{"compound": "Zn₈ScIn₈Al₇O₃₂", "space_group": "Fmm2, orthorhombic", "method": "r2SCANh", "magnetic moment [μB/atom]": 0.00}
{"compound": "ordered Zr₀.₅Ti₀.₅Ni", "space_group": "Amm2, orthorhombic", "method": "r²SCAN", "magnetic moment [μB/atom]": 0.00}
{"compound": "SrNi10Bi6", "space_group": "Pnma", "method": "r²SCAN", "magnetic moment [μB/atom]": 0.00}
{"compound": "BaMg₂Ga₂N₄", "space_group": "Cm, monoclinic", "method": "r2SCAN+rVV10", "magnetic moment [μB/atom]": 0.00}